Computed values

amorphous multicomponent oxide with In, Ga and Zn cations in a mole ratio of 5:1:6, metal atom (of those within 4 Å) whose 1s level changes most at an O vacancy (charge +2) by HSE06 on r2SCAN geometries (remark: such values missed their lab check; a learned potential made the glass; some sites include a lasting rearrangement of the glass) → size of the quadrupole coupling C_Q of ⁶⁷Zn (mean over 14 sites where that is Zn) 37.7 MHz, size of the quadrupole coupling C_Q of ⁶⁷Zn (lowest of 14 sites where that is Zn) 16.2 MHz, size of the quadrupole coupling C_Q of ⁶⁷Zn (highest of 14 sites where that is Zn) 58.2 MHz, scatter (1σ) of the size of the quadrupole coupling C_Q of ⁶⁷Zn (over 14 sites where that is Zn) 16.3 MHz, size of the quadrupole coupling C_Q of ⁶⁷Zn (mean over the 5 sites where it's bonded to 3 O) 54.3 MHz, size of the quadrupole coupling C_Q of ⁶⁷Zn (mean over the 8 sites where it's bonded to 4 O) 30.0 MHz